Simulation summary

Task: estimate the DD-PBE0 on HSE06 geometries result for the W_In-V_Zn complex in monoclinic InGaZnO4 (#10) (Ga and Zn ordered in rows, charge 0, spin 1/2, on the In site with 6 O at a mean 2.19 Å, about C1 symmetry, nucleus: In with 6 O at 2.16 to 2.21 Å, 3.48 Å from the atom with the most spin) (remark: sensitive to the k-mesh).
Answer: quadrupolar coupling constant C_Q of ¹¹⁵In 161 MHz and net unpaired spin inside the atomic Voronoi polyhedron 0.004 electrons

Q: What does ωB97M-V/C-PCM//B3LYP-D4 give for the aqueous cleavage of the Si-Si bond of Si(SiH3)(OH)2-SiH3 (a cluster model of silicon) by F⁻ (no further explicit waters, etchant at 1 mol/L, associative path) (remark: this method missed its lab check; with so few waters the barrier may be far off)?
A: The Gibbs free energy of activation ΔG‡ at 25 °C for the greatest climb from the reactants or any previously reached minimum is 14.4 kJ mol⁻¹ and the log10 of the per-bond transition state theory rate in s⁻¹ at 25 °C in 1 M etchant is 10.3.

Q: What does harmonic transition-state theory on optB88-vdW//rev-vdW-DF2 give for the elementary step SiH2Cl2(ads) → SiHCl2(ads) + H(ads) on CsCl-structured RuSi(110) terminated by both Ru and Si, at PF3 precoverage of 3.1 nm⁻² (periodic surface cell of 0.97 square nanometres) (remark: the same calculation in rev-vdW-DF2 missed its lab check on clean surfaces' barriers)?
A: The lg(k_rev/s⁻¹) at 300 °C, site-normalised, unit coverages is 8.3 and the log10 of the reactive sticking probability at 300 °C, assuming no blocking by the layer is 0.0.

Q: What does B2GP-PLYP-D3(BJ)//ωB97X-D3(BJ) give for the gas-phase dissociative ionization e⁻ + CrO2(OH)(OiPr) → CrO(OH)(OiPr)⁺ + O + 2 e⁻ (remark: not checked against measurements; the double hybrid and the other functionals disagree; spin-contaminated)?
A: The thermodynamic energy threshold E_thr at 0 K is 15.39 eV.

Task: estimate the r2SCAN result for an O atom (bonded to 2 In and 1 Zn; 2.90 Å from the defect) at interstitial H (charge -1; as a hydroxyl; nearest metals Zn at 2.5 Å, Zn at 2.6 Å, In at 2.7 Å, In at 2.7 Å and In at 2.8 Å) in amorphous In-Zn mixed oxide with a molar In-to-Zn ratio of 5:1 (remark: not checked against measurements; a learned potential made the glass; it may ionize in a larger cell; metals trap two of the electrons, and in HSE06 such forms are almost never as stable as charge +1; without the cell's charged background, about 0.2 eV higher per unit of positive charge; with the core hole its sign may differ).
Answer: O 1s binding energy shift without final-state effects, relative to the O average in the defect-free film -0.58 eV and initial-state oxygen 1s core-electron binding energy minus that of the same atom without the defect 0.08 eV

Task: estimate the r²SCAN on HSE06 geometries result for N on Ge's site next to Si on Ge's site in diamond-cubic Ge (Fd-3m) (at the measured lattice, charge 0, spin 1/2, about Cs symmetry, nucleus: Ge with 4 Ge at 2.45 Å, 6.16 Å from the atom with the most spin) (remark: the isotropic part lacks core polarization).
Answer: isotropic ⁷³Ge hyperfine constant -10.3 MHz and anisotropic ⁷³Ge hyperfine coupling constant b (A∥ = a + 2b) -1.12 MHz

Task: estimate the PBEsol on HSE06 geometries result for the Au_Al defect in wurtzite AlN (charge 0, spin 1, about C1 symmetry, nucleus: Al with 4 N at 1.87 to 1.89 Å, 3.22 Å from the atom with the most spin).
Answer: ²⁷Al quadrupolar coupling constant -2.64 MHz and net unpaired spin inside the atomic Voronoi polyhedron 0.007 electrons

Q: What does r²SCAN+rVV10 give for a wurtzite-phase Al0.67Sc0.33N(0001) layer between two platinum (111) contacts held at the same potential (8 cation planes thick, ordered alloy with zigzag chains of the rarer cation, fcc Pt strained to fit the film, abrupt single-domain model, with Ga in place of all the outermost cations at its top interface, polarized toward the top interface, planes counted from the interface that the polarization points away from) (remark: not checked against measurements)?
A: The mean cation Bader charge q_Bader in cation plane 1 is 2.24 e, the mean cation Bader charge q_Bader in cation plane 2 is 2.24 e, the mean cation Bader charge q_Bader in cation plane 3 is 2.24 e, the mean cation Bader charge q_Bader in cation plane 4 is 2.24 e, the mean cation Bader charge q_Bader in cation plane 5 is 2.24 e and the mean cation Bader charge q_Bader in cation plane 6 is 2.24 e.

Task: estimate the rev-vdW-DF2 result for AlCp adsorbed on Al-terminated D023-ZrAl3(110) (remark: this method missed its lab check).
Answer: formation energy (against AlCp(g)) -1.79 eV and energy of formation from Al(s), CH4(g) and H2(g) 4.93 eV

Q: What does ωB97M-V/SMD//B3LYP-D4 give for the Si(OH)3-Si(OH)3 + HF reaction in water (Si–Si cleavage, cluster model of Si) (3 additional explicit water molecules, 1 M etchant, associative mechanism) (remark: this method missed its lab check)?
A: The reactant complex (RC) electronic energy relative to infinitely separated reactants is -44.9 kJ mol⁻¹, the ΔE‡_el (separated reactants → TS1, Si-F bond formation) is -25.1 kJ mol⁻¹, the electronic energy of INT1 (adduct) relative to the isolated reactants is -37.2 kJ mol⁻¹, the relative electronic energy of TS2 (Si–Si scission, separated reactants = 0) is 6.3 kJ mol⁻¹, the E_el(INT2, bond cleaved, new group on the center) − E_el(separated reactants) is -21.3 kJ mol⁻¹ and the relative electronic energy of TS3 (transfer of 2 H, separated reactants = 0) is 3.1 kJ mol⁻¹.

Q: What does PBEsol on HSE06 geometries give for Ca on Ga's site next to Fe on Ga's site in beta-Ga2O3 (C2/m) (charge +1, spin 3/2, on the Ga site with 6 O at a mean 2.00 Å and the Ga site with 6 O at a mean 2.00 Å, about C1 symmetry, nucleus: Ga with 6 O at 1.91 to 2.11 Å, 3.06 Å from the atom with the most spin) (remark: the ground state is unsure)?
A: The nuclear quadrupole coupling constant (NQCC) of gallium-69 is 13.2 MHz and the net unpaired spin inside the atomic Voronoi polyhedron is 0.001 electrons.

Q: What does B3LYP-D4/C-PCM with no outer waters give for [Rh(C3H2O4)(H2O)4]+ (solvent: water) (octahedral, singlet, ligand bound by 2 carboxyl O; ligand, in any protonation state: malonate)?
A: The Rh–O(carboxyl) distance is 1.983 Å, the length of the shortest Rh–OH₂ bond is 2.050 Å and the maximum Rh–O distance to coordinated water is 2.093 Å.

Q: What does r2SCAN give for diffusion of the pair of substitutional S and a vacancy on Ni sites along the coincidence interface of NiAl(110) with Ru(0001) (8:15 coincidence cell, rotation angle 30°, Ru strained by -0.2% and -2.2%) (remark: this method missed its lab check; an idealized interface; a path might leave an antisite behind; may depend on the cell's width; a lower path may exist)?
A: The migration energy barrier in the [1-10] direction is 3.04 eV, the excess migration barrier over bulk for the easiest direction is 0.16 eV and the migration barrier in the easiest direction minus the bulk's, plus the segregation energy is -2.24 eV.

Q: What does TASK on r²SCAN geometries give for GaP (F-43m) with 6.25% of the Ga atoms replaced by Mg (1.5×10²¹ cm⁻³) (neutral dopants in a periodic supercell, undoped r2SCAN lattice parameters, without SOC) (remark: not checked against measurements)?
A: The hole–dopant coupling strength (RMS matrix element × cell volume, Δk = 0.81 Å⁻¹, 0.29 eV from the VBM) is 55 eV Å³.

Task: estimate the DD-r²SCAN result for the Bi_Y defect in cubic Y2O3 (Y site type: 6 × O at mean 2.28 Å, spin polarization 1 μB at q = +1 and 0 μB at q = 0) (remark: one charge is never the lowest (negative U); such values missed their lab check).
Answer: PL FWHM (0 K, electron capture, initial charge +1) 0.64 eV

Task: estimate the HSE06 result for the La_Al-O_i complex in α-Al2O3 (charge +1, spin 1/2, about C1 symmetry, nucleus: O with 1 O at 1.32 Å, 1 Al at 1.78 Å and 1 La at 2.56 Å, part of the defect and with the most spin).
Answer: p-projected spin magnetization within the atom's PAW sphere 0.438 electrons

Q: What does r²SCAN+rVV10 give for the m-ZrO2(-111)-supported W_6 cluster (bare support) (most stable three-dimensional or standing geometry)?
A: The shortest W-W distance in the cluster is 2.34 Å, the shortest interatomic distance to O in the surface is 2.02 Å, the cluster charge by Bader (QTAIM) partitioning is 1.10 e, the sum of the Hirshfeld spin moments of the cluster atoms is 1.5 μ_B and the adhesion energy of the cluster to the support, without cluster relaxation energy (positive = attractive) is 9.41 eV.

Task: estimate the r²SCAN ΔSCF on r²SCAN+rVV10 geometries result for an O atom (in OH; bonded to H, and to Hf of the surface; accepting an H bond from O) of reacted H2O (split into OH (on Hf) and H (on O)) on bare amorphous HfO2 (coverage 0.84 per nm²) (remark: not checked against measurements; one small patch, and a learned potential made the glass; other products may be lower).
Answer: ΔE_B(O 1s) relative to O bound to 2 H in H2O(g) -3.14 eV, O 1s XPS shift due to initial-state effects, relative to O with 2 bonded H neighbors in H2O vapor -0.03 eV and screening contribution to the O 1s binding energy shift with respect to O bound to 2 H atoms in gaseous H2O -3.11 eV

Q: What does HSE06 on r²SCAN geometries give for a Ga atom (neighbours O at 1.83, 1.84 and 1.85 Å; H at 1.62 Å; nearest metal Ga at 3.08 Å; 1.62 Å from the defect) at an O vacancy with one H 3.1 Å away (charge -1; as H on metal; the missing O was bonded to 2 Ga and 1 Zn; the metals nearest to the vacant site are In at 1.8 Å, Zn at 2.1 Å, Ga at 2.7 Å, In at 3.0 Å and Ga at 3.1 Å) in amorphous multicomponent oxide with In, Ga and Zn cations in a mole ratio of 1:1:2 (remark: such values missed their lab check; a learned potential made the glass; it may ionize in a larger cell; metals trap two of the electrons, and in HSE06 such forms are almost never as stable as charge +1)?
A: The ⁷¹Ga NMR quadrupolar coupling parameter C_Q is -13.9 MHz and the asymmetry η_Q of the quadrupole coupling tensor is 0.52.

Task: estimate the PBEsol on r²SCAN geometries result for an interstitial Ge solute atom in amorphous Si:H with c_H = 10 at.% (E_F halfway between the valence and conduction band edges) (remark: not checked against measurements; a learned potential made the glass; no lower charge was tried).
Answer: lowest-energy charge state 0.00 e

Task: estimate the PBEsol result for Ru diffusion along the coincidence interface of Cu(111) with Ti-terminated TiN(111) (matched at 4:3 surface cells, rotated by 30°, TiN strained by -2.4% and -2.4%) (remark: the same calculation in r2SCAN missed its lab check; an idealized interface; may depend on the cell's width).
Answer: ΔE of the Ru interstitial or interstitialcy vs. the most stable Ru configuration there 3.33 eV

Q: What does r²SCAN+rVV10 give for non-polar orthorhombic HfO2 (space group Pbcn) co-doped with 6.25 cat.% Ca and 12.5 cat.% Ta (fully relaxed, single Hf26Ta4Ca2O64 SQS)?
A: The effective number of nearest neighbors of O is 2.8 and the average first-shell bond length of O is 2.068 Å.

Task: estimate the ωB97M-V//r²SCAN+rVV10 result for the reaction La(NMe2)2* + Cl* → La vacancy + LaCl(NMe2)2(g) at a top La atom (originally bonded to 8 Cl) on LaCl3 (10-10) (in-plane supercell area: 1.96 nm2) (remark: not checked against measurements).
Answer: energy required for desorption of the etch product 5.22 eV

Q: What does r²SCAN+rVV10 give for the reaction H2 → H* + H* (dissociative adsorption) on bare rutile TiO2(110) (1.15 nm² cell) (remark: this method missed its lab check on barriers; sensitive to the slab's thickness)?
A: The energy barrier measured from the adsorbed state is 0.80 eV, the energy of the transition state above the separated reactants is 0.61 eV and the maximum uphill energy along the reaction pathway, from any state to any later one is 0.80 eV.

Q: What does r²SCAN+rVV10 give for the reaction Mg-O + H2 → Mg-H + H-O of one molecule with one Mg-O bond in MgSiO3 in non-crystalline form (at one 2.02 Å bond picked for a low product, with the attacked Mg bonded to 5 O, and the leaving O to 1 Si and 2 Mg at angles of 91° and 137° to the bond, at the transition state) (remark: a learned potential made the glass; other bonds change too)?
A: The Bader charge on Mg at the site of attack is 1.69 e, the atoms-in-molecules (AIM) net charge of the leaving oxygen is -1.50 e, the AIM charge on the attacking hydrogen atom from the reactant molecule is -0.72 e and the QTAIM charge of the transferred H atom is 0.61 e.

Q: What does transition-state theory on r²SCAN+rVV10 give for the reaction N-SiH2(NEt2)* + NH3 + NH3 → N-SiH2(NH2)* + HNEt2 + NH3 (co-reactant's ligand exchange; following N-H* + SiH2(NEt2)2 → N-SiH2(NEt2)* + HNEt2; the grafted Si is bonded to one NH of the surface) on (0001) surface of β-Si3N4 covered with NH2 (6.0 nm⁻²) and NH (6.0 nm⁻²) (computational cell spanning 1.50 nm^2) (remark: this method missed its lab check on barriers)?
A: The decadic logarithm of the unimolecular rate constant (s⁻¹) for reaction of the adsorbed complex at 100 °C is -5.7, the decadic logarithm of the unimolecular rate constant (s⁻¹) for reaction of the adsorbed complex at 200 °C is -2.8, the decadic logarithm of the unimolecular rate constant (s⁻¹) for reaction of the adsorbed complex at 300 °C is -1.0 and the decadic logarithm of the unimolecular rate constant (s⁻¹) for reaction of the adsorbed complex at 400 °C is 0.3.

Task: estimate the rev-vdW-DF2//r²SCAN+rVV10 result for the reaction Et* + H* → C2H6 (ligand's removal by adsorbed hydrogen; following C2H6 → Et* + H*) on uncovered Ta(110) surface (1.23 nm² simulation cell) (remark: not checked against measurements).
Answer: reaction energy with products at infinite separation 1.36 eV, reaction energy with products still adsorbed 1.17 eV and ΔE_des of the gaseous product 0.19 eV

Task: estimate the r2SCAN result for F trapped at a vacancy of Nb in Nb4N3 (I4/mmm) (the lowest of the inequivalent Nb sites, F next to 5 Nb and 12 N) (remark: rough, from a coarse k-mesh).
Answer: relaxation volume ΔV_rel 1.0 Å3

Task: estimate the r²SCAN+rVV10 result for the band of the wag of NH2 bonded to Hf and N (mixed with the bend of OH bonded to Hf and Si; one mode per cell) at the reacting site after the step O-HfCl3* + N2H4 → O-HfCl2(NHNH2)* + HCl (earlier: HfCl4 binds at O-H and loses Cl as HCl) on α-cristobalite SiO2(101) surface with 4.9 single silanol groups per nm² (slab model with a cell area of 1.6 nm²) (remark: the product may have lower forms).
Answer: contribution of the assigned motion to the band 28 %

Task: estimate the r²SCAN+rVV10 result for a shorted capacitor of tetragonal (P4mm) BaTiO3 (001) between Ru(0001) electrodes (11 cation planes thick, ending in TiO2, hcp Ru strained to fit the film, abrupt single-domain model, at the interface that the polarization points away from) (remark: not checked against measurements).
Answer: number of contacts per unit area between film Ba and electrode Ru atoms 3.2 per nm², minimum Ba(film)–Ru(electrode) interatomic distance d_min 4.27 Å and average contact length d_avg from barium in the film to ruthenium in the electrode 4.29 Å

Task: estimate the LAK on r²SCAN geometries result for an O atom (bonded to 2 In and 2 Zn; 2.98 Å from the defect) at interstitial H (charge +1; as a hydroxyl; nearest metals Zn at 2.3 Å, Zn at 2.4 Å, In at 2.6 Å, In at 2.8 Å and In at 2.9 Å) in amorphous In-Zn mixed oxide with a molar In-to-Zn ratio of 1:3 (remark: such values missed their lab check; a learned potential made the glass).
Answer: nuclear quadrupole coupling constant C_Q of ¹⁷O -2.25 MHz

Task: estimate the binary-encounter-Bethe (BEB) theory on G0W0 levels//ωB97X-D3(BJ) result for gaseous HfCp(NH2)3 (name: triamido(cyclopentadienyl)hafnium) (remark: not checked against measurements).
Answer: peak electron-impact total ionization cross section (TICS) 26.1 Å² and electron energy at the ionization cross section maximum 72 eV